Formula & Space group & Theory & Magnetic moment per atom [μ_B/atom] \\
\hline
Lu3PtTeI2 & R3m & optB86b-vdW & 0.0 \\
Al2PtNi & Fm-3m & DFT (PBE) & 0.0 \\